Computed values

According to r2SCAN+rVV10, the (100) face of La6P2Se3S [C2/m] (La2PSe-terminated, with La2PSe beneath and, on the other side, La2SeS-terminated, with La2PSe beneath) has a mean surface energy of 0.78 J/m² and a mean tensile surface stress averaged over directions of 1.1 N/m.
According to r²SCAN, the (110) surface of Cu2ZnSiSe3S [Cm] (ending in half a plane of Se over Zn and, on the other side, ending in half a plane of Se over Cu) has a mean surface energy of 0.57 J/m², an empty surface states below conduction bottom of 0.47 eV and a mean tensile surface stress averaged over directions of 0.0 N/m.